formula	space group	case	theory	remark	result
trirutile VTa2O6	-	point defect Mo_V, sublattice concentration 1/4	r²SCAN	not the ground state	lattice constant a 4.813 Å; lattice constant c 9.027 Å; mean distance from the doped site to its 6 nearest neighbours 2.126 Å; change in volume per atom 0.782 %
PtSnTaS6	-	point defect V_S⁰ (next to 1 Pt and 2 Sn) in a sheet, supercell size: 27 atoms	TM	doubtful	work function 5.3 eV
HfP2O6F2	P-3m1	-	r2SCAN+D3(BJ)-ATM	-	mean electron mass 0.97 m_e
Al2Ga2P3As	Pm	point defect V_P⁰ (site 3 of 3), relative to the pure elements, supercell of 32 atoms	GGA-PBEsol	-	defect formation energy 3.7 eV